First-principles data

IrAl (CsCl prototype), Σ3 (112)[1-10] symmetric tilt GB, H interstitial, ground-state solute position, one solute per 0.88 nm² of boundary
functional: r2SCAN meta-GGA
nearest Ir neighbour distance from the H solute: 1.72 Å
nearest Al neighbour distance from the H solute: 2.20 Å
net Bader charge of the H solute: -0.32 e
atomic volume of the H solute (Voronoi): 8.4 Å3

H at the Ir(111)/TiN(001) coincidence interface, minimum-energy site, areal solute density 1/1.02 nm⁻², commensurate 16:11 surface cells, θ = 4.3°, ε(TiN) = 3.6%, 0.3%
functional: r2SCAN meta-GGA
remark: an idealized interface, with no sites tried inside the TiN
nearest Ir neighbour distance from the H solute: 1.79 Å
nearest N neighbour distance from the H solute: 1.97 Å
net Bader charge of the H solute: -0.10 e
atomic volume of the H solute (Voronoi): 8.7 Å3

H solute at the Ir(111)∥BLG coincidence-lattice interface, most stable site, one solute atom per 0.83 nm², matched at 13:16 surface cells, rotated by 13.9°, graphene strained by -0.5% and -0.5%
functional: r2SCAN+rVV10
remark: an idealized interface, with no sites tried inside the graphene
nearest Ir neighbour distance from the H solute: 1.87 Å
nearest C neighbour distance from the H solute: 2.57 Å
net Bader charge of the H solute: -0.16 e
Hirshfeld magnetic moment of the H solute: 0.00 Bohr magnetons
atomic volume of the H solute (Voronoi): 12.8 Å3